formula, space group, theory, result
La8CoNiRh2, Cmmm, r²SCAN, reflectance trough wavelength 450 nm; reflectance at the dip minimum 43 %
ScRuAl3, "Pm-3m, no. 221", r²SCAN, formation energy per atom -0.69 eV/atom
MgGaSnS4, Imma, r²SCAN, Im ε_inter at ħω = 0.5 eV 3.0; Im ε_inter at ħω = 0.75 eV 0.13; Im ε_inter at ħω = 1 eV 0.75; Im ε_inter at ħω = 1.25 eV 1.1; Im ε_inter at ħω = 1.5 eV 1.3; Im ε_inter at ħω = 2 eV 1.1
ZnVO3, "P-1, no. 2", r²SCAN+U, VBM offset between the two spin channels 1.44 eV; fully spin-polarised energy range at the bottom of the conduction band 0.71 eV